Q: What does PBEsol give for an ultrathin sheet of Zr2Se3S (-1.5% biaxial strain in its plane)?
A: The ionization potential (IP) is 5.5 eV.

Q: What does HSE06@PBE give for an ultrathin sheet of WTe2?
A: The ionization potential (IP) is 4.8 eV.

Task: estimate the optB88-vdW result for an ultrathin sheet of CuAlTe2 (+6% uniaxial strain in its plane, at right angles to a shortest lattice vector, other dimensions held).
Answer: ionization potential (IP) 4.6 eV

Q: What does LDA give for an ultrathin sheet of W2Te3S (+3% biaxial strain in its plane) (remark: doubtful)?
A: The ionization potential (IP) is 5.3 eV.

Task: estimate the PBE result for an ultrathin sheet of W2Mo2Se3STe4 (+1.5% biaxial strain in its plane) (remark: doubtful).
Answer: ionization potential (IP) 5.5 eV

Task: estimate the PBE result for a sheet of GeSe (-1% biaxial strain in its plane).
Answer: ionization potential (IP) 4.4 eV

Task: estimate the PBE result for an ultrathin sheet of GaSe.
Answer: ionization potential (IP) 5.8 eV

Task: estimate the PBEsol result for a sheet of Hf4Se3S5 (-1.2% biaxial strain in its plane).
Answer: ionization potential (IP) 5.7 eV

Q: What does PBE give for an ultrathin sheet of MoS2 (-1.5% uniaxial strain along a shortest lattice vector)?
A: The ionization potential (IP) is 5.9 eV.

Q: What does RPBE give for an ultrathin sheet of Sn2SeTe?
A: The ionization potential (IP) is 4.2 eV.

Task: estimate the PBEsol result for a sheet of TaNbSe2S2I4 (+3% uniaxial strain in its plane, at right angles to a shortest lattice vector).
Answer: ionization potential (IP) 5.1 eV

Q: What does HSE06@PBE give for an ultrathin sheet of BN?
A: The ionization potential (IP) is 6.6 eV.

Q: What does PBE+SOC give for an ultrathin sheet of HfZrS4 (+2% uniaxial strain in its plane, at right angles to a shortest lattice vector)?
A: The ionization potential (IP) is 6.4 eV.

Q: What does BLYP give for an ultrathin sheet of WMoS4?
A: The ionization potential (IP) is 5.6 eV.

Task: estimate the HSE06 result for an ultrathin sheet of MoSe2.
Answer: ionization potential (IP) 5.7 eV

Q: What does HSE06 give for an ultrathin sheet of Mg2SiSe6S (remark: doubtful)?
A: The ionization potential (IP) is 6.6 eV.

Task: estimate the LDA result for an ultrathin sheet of TaInPCl (remark: doubtful).
Answer: ionization potential (IP) 4.3 eV

Task: estimate the LAK result for an ultrathin sheet of GaS (+3% biaxial strain in its plane).
Answer: ionization potential (IP) 6.5 eV

Q: What does LDA give for an ultrathin sheet of GeSb2SeTe3 (remark: doubtful)?
A: The ionization potential (IP) is 5.2 eV.

Task: estimate the r²SCAN result for an ultrathin sheet of Hf2ZrS4Se2.
Answer: ionization potential (IP) 6.3 eV

Task: estimate the HSEsol result for an ultrathin sheet of GeBi2Te4.
Answer: ionization potential (IP) 5.6 eV

Q: What does PBE give for an ultrathin sheet of BiSBr?
A: The ionization potential (IP) is 6.8 eV.

Task: estimate the PBE result for an ultrathin sheet of GeCrTe3.
Answer: ionization potential (IP) 5.0 eV

Task: estimate the BLYP result for an ultrathin sheet of SnPtS4 (+2% uniaxial strain along a shortest lattice vector).
Answer: ionization potential (IP) 6.1 eV